When thermal ALD of rhodium on Rh(211) with [RhCl(PF3)2]2 as the precursor and NH3 as the co-reactant (doses: 10 Pa for 2 s then 100 Pa for 10 s, with 5 s purges) is calculated with a mean-field microkinetic model on optB88-vdW//rev-vdW-DF2 (worse than guessing on published processes) (remark: this model missed its lab check; every site acts as a step edge in the model; unlimited, CVD-like growth from an endless supply of gas), the net per-cycle Rh growth at 400 °C is 28 atoms/nm². When thermal ALD of RhSi on Si-terminated MnP-type RhSi(011) (axes b < a < c) from Rh(C2H4)2Cp, then Si3H8 (doses: 10 Pa for 2 s then 100 Pa for 10 s, with 5 s purges) is calculated with a mean-field microkinetic model on optB88-vdW//rev-vdW-DF2 (worse than guessing on published processes) (remark: this model missed its lab check; the model has no sink for the precursor's carbon, so any that stays limits growth; self-limited growth, with solid SiC favoured), the net per-cycle Rh growth at 300 °C is 1.2 atoms/nm² and the net per-cycle Si growth at 300 °C is 1.6 atoms/nm².